Q: What does r2SCAN meta-GGA give for GaY3Se2 (space group Immm, #71) (biaxially strained by +2% in the (001) plane)?
A: The maximum first-shell Se–neighbour separation r_max is 2.969 Å and the lattice strain perpendicular to the (001) planes is -1.371 %.